First-principles data

Q: What does r²SCAN give for Co-for-Si substitution at the (113) twin interface in TiSi2 with the C54 structure (substituting on the most compressed Si site, one solute atom per 0.72 nm², with a the shortest axis and c the longest) (remark: not checked against measurements)?
A: The bulk-to-segregation-site energy difference for the solute, substitutional in bulk TiSi2 as reference (negative = exothermic segregation) is -1.22 eV.

Task: estimate the r2SCAN on HSE06 geometries result for P substituting for Si next to Ti substituting for Hf in HfO4Si in I41/amd, tetragonal (charge -3, spin 1, about C1 symmetry, nucleus: O with 1 Si at 1.61 Å, 1 Hf at 2.06 Å and 1 Ti at 2.24 Å, 2.24 Å from the atom with the most spin).
Answer: quadrupolar coupling constant χ of oxygen-17 -3.25 MHz and atomic spin population (Voronoi partitioning) 0.022 electrons

Q: What does r²SCAN give for an O atom (bonded to 1 In and 2 Ga; 3.69 Å from the defect) at interstitial H (charge +1; as a hydroxyl; nearest metals In at 2.4 Å, Zn at 2.6 Å, In at 2.6 Å, In at 2.9 Å and Ga at 3.0 Å) in amorphous In-Ga-Zn oxide (In:Ga:Zn = 3:1:1) (remark: not checked against measurements; a learned potential made the glass; without the cell's charged background, about 0.2 eV higher per unit of positive charge; with the core hole its sign may differ)?
A: The initial-state contribution to the O 1s binding energy shift from the average over O atoms in the defect-free film is -0.33 eV and the ΔEB(O 1s, initial state) with respect to the same site in the defect-free cell is 0.02 eV.

Q: What does r2SCAN+rVV10 give for one N2 molecule in GeS2 (amorphous) (guest at the saddle point, in the migration bottleneck of one glass model, centred 2.45 Å from the nearest atom before gas insertion, tightest contact N to S 3.10 Å) (remark: a learned potential made the glass; the top is approximate, as no saddle converged)?
A: The harmonic vibrational frequency of the guest's highest mode with the glass atoms frozen is 2480 cm^-1, the 2nd largest harmonic wavenumber of the guest species with the host immobilized is 190 cm^-1, the 3rd largest harmonic wavenumber of the guest species with the host immobilized is 160 cm^-1, the 4th highest harmonic frequency of the guest (host atoms fixed) is 110 cm^-1 and the 5th highest harmonic frequency of the guest (host atoms fixed) is 100 cm^-1.

Task: estimate the DD-PBE0 on r2SCAN geometries result for a single extra Co atom in B- and P-containing silicate glass (BPSG) with 3 B and 2 P per 14 Si (Fermi energy at midgap) (remark: not checked against measurements; the glass is a bond-switching model).
Answer: most stable charge state 2 e

Q: What does HSE06 on r2SCAN geometries give for an O atom (bonded to 1 In and 2 Ga; 2.53 Å from the defect) at interstitial H (charge -1; as H on metal; nearest metals In at 1.9 Å, In at 2.0 Å, Ga at 3.0 Å, Ga at 3.2 Å and In at 3.4 Å) in amorphous indium gallium zinc oxide with an atomic ratio of In:Ga:Zn = 2:3:1 (remark: such values missed their lab check; a learned potential made the glass; the structure isn't a minimum in HSE06; usually not the lowest form at this charge; the sign means little, as η is near 1)?
A: The nuclear quadrupole coupling constant C_Q of ¹⁷O is 4.59 MHz.

Q: What does HSE give for Ag substituting for Al in AlN (charge -1, spin 1/2, about C3v symmetry, nucleus: N with 3 Al at 1.81 to 1.84 Å and 1 Ag at 2.18 Å, 3.49 Å from the atom with the most spin, mean of 3 alike)?
A: The principal component of A(¹⁴N) with the smallest absolute value is -0.32 MHz, the ¹⁴N HFC principal value Aii (second largest in magnitude) is -0.46 MHz, the largest-magnitude principal value of the ¹⁴N hyperfine tensor is 10.1 MHz and the core-polarization contribution to the ¹⁴N isotropic hyperfine coupling constant is -3.31 MHz.

Q: What does rev-vdW-DF2 give for Ni(CO)4 on Ni/Si-terminated NiSi(111) with 6.9 preadsorbed CO per nm² (periodic surface cell of 1.16 square nanometres) (remark: the surface itself rearranges)?
A: The total net Bader charge summed over the adsorbate atoms is -0.01 e, the work function change upon adsorption, ΔΦ is -0.20 eV and the highest adsorbate normal-mode frequency (harmonic approximation) is 2103 cm^-1.

Q: What does HSE give for hydrogen interstitial near the heterointerface of an amorphous ZrO2 film on amorphous Al2O3 (4.7 Å inside a-Al2O3 from interface 2, coordinated by 1 O (q = +1) or 2 Al (q = -1)) (remark: one site in one model; its depth differs with its charge)?
A: The total spin magnetisation in charge state +1 is 0.00 Bohr magnetons, the H–O bond length, the shortest bond of the H atom, in charge state +1 is 1.012 Å and the Q(H) from IAO analysis, charge state +1 is 0.36 e.

Q: What does DD-r2SCAN + one-dimensional multiphonon theory with HSE06 coupling give for an O-site vacancy next to H at an interstitial site in ordered Hf0.5Zr0.5O2 in Pc, monoclinic (at an O site coordinated by 1 Hf and 2 Zr (mean distance 2.11 Å), magnetic moment 1 μB in charge state -2 and 0 μB in charge state -3) (remark: such values missed their lab check badly, and real capture can be far faster)?
A: The direct multiphonon-emission cross section for conduction-band electron capture at 300 K, q = -2 is 6.1e-19 cm².

Task: estimate the r²SCAN result for Cu3Sn in Pmmn, orthorhombic (D0a, b < c < a, (010)[001] shear, other stress components relaxed).
Answer: true shear stress τ at γ = 13.1% 4.66 GPa and true shear stress τ at γ = 14% 4.42 GPa

Task: estimate the ωB97M-V/C-PCM//B3LYP-D4 result for the aqueous cleavage of the Si-H bond of Si(OSiH3)(SiH3)2-H (a cluster model of silicon's native oxide) by HF2⁻ (3 further explicit waters, etchant at 1 mol/L, associative path) (remark: this method missed its lab check; the change with temperature is unreliable).
Answer: log10 of the Eyring rate constant per bond (s⁻¹) at 80 °C and 1 M etchant 0.7

Task: estimate the RPBE on r2SCAN geometries result for amorphous Ta2N with one added Au atom (relaxed from the largest voids, site-averaged) (remark: not checked against measurements; a learned potential made the glass; an estimate, as the glass settled further at some sites).
Answer: E_sol (ref. bulk Au) 0.61 eV

Q: What does PW6B95-D3(BJ)//ωB97X-D3(BJ) give for the gas-phase conversion of Pt(CH3)2(CO)2 to Pt(CH3CH2O)(CH3)(CO)2 via protonolysis by CH3CH2OH with release of CH4 (remark: the same calculation in ωB97M-V missed its lab check on activation energies)?
A: The enthalpy of the singlet transition state relative to the separated reactants at 298 K is 160.5 kJ mol⁻¹.

Q: What does r2SCAN on HSE06 geometries give for N substituting for O next to Sr substituting for La in hexagonal La2O3 (charge state +3, total spin 1/2, O site with CN = 4 (avg. O–La 2.39 Å), point group ≈ C1)?
A: The net spin magnetization summed over all La sites is 0.02 electrons, the net spin magnetization summed over all N sites is 0.56 electrons, the net spin magnetization summed over all O sites is 0.41 electrons and the net spin magnetization summed over all Sr sites is 0.00 electrons.

Q: What does GGA-PBEsol give for As substituting for O in monoclinic O2Zr in P21/c, monoclinic (O site with CN = 3, charge q = +5, As off-site after optimization, akin to a close interstitial–vacancy pair)?
A: The distance r(As–O) to the nearest O (counting atoms neighbouring As or its initial position) is 1.82 Å, the As–O bond-stretching force constant (closest O atom among the neighbours of As and of its original site) is 14.1 eV/Å², the distance r(As–O) to the 2nd nearest of the O atoms adjacent to As or to its site before relaxation is 1.86 Å, the spring constant for stretching between arsenic and the 2nd closest oxygen atom adjacent to it or to its initial position is 10.5 eV/Å², the As–O distance for the 3rd nearest O atom among the neighbors of As and of its initial site is 1.91 Å and the As–O stretching force constant for the 3rd nearest O among the neighbors of As and of its initial site is 5.6 eV/Å².

Task: estimate the rev-vdW-DF2 result for solid Ga(C13H25N2)(C4H9)2 (C13H25N2 has SMILES CC(=CC(C)=NC(C)(C)C)[N-]C(C)(C)C, C4H9 has SMILES [CH2-]C(C)C) (molecular crystal, space group P21/c, Z = 4 in the primitive cell, hypothetical structure based on the Al analogue).
Answer: mass per unit volume 1.207 g/cm³ and cell edge length parallel to the unique axis 25.029 Å

Task: estimate the r2SCAN-D4/SMD//B3LYP-D4 result for the reaction in which the F⁻ anion splits the Si–O bond of SiF3–OSn(OH)3 (a cluster model of tin silicate) in water (3 additional explicit H₂O, etchant at 1 mol L⁻¹, associative reaction path) (remark: this method missed its lab check; in ωB97M-V/SMD it lies below a neighboring minimum, so is no barrier from that side; includes the metal's uptake of water; the metal may hold too few waters; forms with a further bridge, which can be much lower, were left out).
Answer: relative Gibbs energy of TS4 (hydrogen transfer, 25 °C, separated reactants taken as zero) -87.2 kJ mol⁻¹

Q: What does HSE give for Br on O's site in monoclinic HfO2 in P21/c (charge 0, spin 1/2, on the O site with 3 Hf at a mean 2.08 Å, about C1 symmetry, nucleus: O with 4 Hf at 2.08 to 2.29 Å, 2.08 Å from the atom with the most spin)?
A: The isotropic ¹⁷O HFCC is 0.72 MHz, the anisotropic ¹⁷O hyperfine coupling constant b (A∥ = a + 2b) is -7.08 MHz, the quadrupolar coupling constant χ of oxygen-17 is -0.51 MHz, the EFG asymmetry parameter η is 0.55, the atomic spin population (Voronoi partitioning) is 0.079 electrons and the local p-channel spin population (PAW-sphere projection) is 0.017 electrons.

Q: What does rev-vdW-DF2 give for an ordered monolayer of the thiol C18H38S (R-SH → RS* + ½ H2, R = octadecyl) on clean titanium (0001) surface (Γ = 3.85 molecules nm⁻², 2/cell) (remark: this kind of calculation missed its lab check; r2SCAN+rVV10's magnetism here may be an artefact; such changes were mostly too negative; without spin, though the layer may be magnetic)?
A: The change in work function after coating (Δφ) is -1.73 eV.

Q: What does r2SCAN on r2SCAN+rVV10 geometries give for a C atom (in C7H9Ru; bonded to 2 H and 2 C) of the adsorbed product of the step Ru(EtCp)2 → Ru(EtCp)* + EtCp* on bare Ir(111) (coverage 0.98 per nm²) (remark: the product may have lower forms)?
A: The initial-state Bader charge of C (no core hole) is 0.06 e, the net Bader charge of the core-ionized carbon atom, core-hole charge included is -1.08 e and the Bader electron gain ΔN of the adsorbate in response to core ionization (overestimates the transferred charge) is 0.69.

Task: estimate the rev-vdW-DF2 result for Ti(CH3)Cl3 adsorbed on Al-terminated γ-TiAl(110) precovered with 6.6 C2H5 per nm² (periodic surface cell of 1.37 square nanometres) (remark: the surface itself rearranges; an adsorbed state may be short-lived; may include a further rebuilding of the surface).
Answer: total net Bader charge summed over the adsorbate atoms -0.09 e, work function change upon adsorption, ΔΦ 0.40 eV and highest adsorbate normal-mode frequency (harmonic approximation) 3012 cm^-1

Task: estimate the r2SCAN+rVV10 result for O_i near the a-HfO2/1L-MoS2 interface (0.1 Å into the monolayer MoS2 from interface 1, bonded to 1 S at charge 0, bonded to 1 H + 1 Hf at charge -2) (remark: one site in one model; a metastable level in HSE06; the same calculation in HSE06 missed its lab check).
Answer: energy separation from the monolayer MoS2 VBM up to the (0/-1) transition level 1.71 eV

Task: estimate the r2SCAN+rVV10 result for the band of the skeletal bend at C bonded to three C, Pt and Ru (mixed with the rock of CH2 bonded to C and Ru; Pt-C stretch of CH3 bonded to Pt; the 2nd highest in wavenumber of 4 such; one mode per cell) at the reacting site after the step Pt(MeCp)Me3 → C9H15Pt* + H* (Pt(MeCp)Me3 dissociates at a C-H bond of the ring's methyl) on O/Ru(0001) at θ = 1/4 ML, hcp hollow sites, (2×2) (slab model with a cell area of 1.0 nm²) (remark: the product may have lower forms).
Answer: weight of the assigned motion in the band 31 %

Task: estimate the rev-vdW-DF2 result for Co(Me-amd)2 adsorbed on Si-terminated CoSi2(111) precovered with 2.0 Me-amd per nm² (1.49 nm² cell, Me-amd: N,N'-dimethylacetamidinate) (remark: this method missed its lab check on clean surfaces; the layer rearranges into a higher form than its reference, and a lower one may exist).
Answer: adsorption energy E_ads (negative = bound) -2.45 eV and coverage-induced change in adsorption energy from the clean surface (positive if weaker) 1.65 eV

Q: What does r2SCAN+rVV10 give for the reaction As2(g) → As2* (adsorption of a growth species) on clean GaSb(110) (1.58 nm² cell) (remark: not checked against measurements; includes a rearrangement of the surface)?
A: The adsorption energy Ead (more negative means stronger binding) is -1.57 eV.

Q: What does HSE give for a Si vacancy with added 3 H near the interface of pseudomorphic Si0.75Ge0.25 on Si(001) (distance from interface 1 into the Si0.75Ge0.25: 3.4 Å) (remark: one site in one model; not checked against measurements)?
A: The ΔE(passivation) with H2 molecules as the source or sink of atoms, for εF at midgap in Si0.75Ge0.25 (negative values exothermic) is -1.84 eV.

Q: What does optB88-vdW//rev-vdW-DF2 give for the reaction HfCp2Cl* → HfCp2* + Cl* on Hf/N-terminated HfN(100) (remark: the same calculation in rev-vdW-DF2 missed its lab check)?
A: The activation energy from the adsorbed reactant is 0.49 eV.

Task: estimate the ωB97M-V/C-PCM//B3LYP-D4 result for the aqueous cleavage of the Ge-Ge bond of Ge(GeH3)(OH)2-GeH3 (a cluster model of germanium) by water (4 further explicit waters, in pure water, associative path) (remark: this method missed its lab check; the change with temperature is unreliable; ωB97M-V's barriers for Ge and SiGe are far above those from measured etch rates).
Answer: log10 of the Eyring rate constant per bond (s⁻¹) in pure water at 80 °C -10.2 and log10 of the Eyring rate constant per bond (s⁻¹) in pure water at 160 °C -7.9

Q: What does GGA-PBEsol give for the band of the Ge-H stretch of GeH bonded to three Ge (2 modes per cell) at the reacting site after the step B2H6(g) → BH3* + BH3(g) (at two bonded surface atoms (bare Ge and bare Ge)) on Ge(110) covered with hydrogen except at the reacting site (slab model with a cell area of 1.4 nm²) (remark: not checked against measurements; the product may have lower forms)?
A: The infrared intensity I⊥ (per cell, field perpendicular to the surface plane) is 19 km/mol.

Task: estimate the r²SCAN result for (100) cleavage with Ir replacing Ti atoms at the fracture plane in NTi in Fm-3m, cubic (2.79 Ir/nm² (1 per 4 in-plane primitive cells), charge-neutral cell, cleaved between planes 2.12 Å apart, Ti and N in the outermost layer of both faces) (remark: not checked against measurements).
Answer: change in the work of rigid separation from the pure host value, per iridium atom -1.33 eV, theoretical cohesive strength for rigid-block separation 29.0 GPa and relative change in peak traction with respect to the pure crystal -9.4 %

Q: What does rev-vdW-DF2 give for CH3OH adsorbed on Rh(211) already carrying 9.4 CO adsorbates per square nanometre (periodic surface cell of 1.07 square nanometres)?
A: The shortest O-Rh distance (adsorbate O, surface Rh) is 2.21 Å, the longest intra-adsorbate C-H bond length is 1.10 Å, the d_C–O of the adsorbed species is 1.46 Å and the d_O–H of the adsorbed species is 0.98 Å.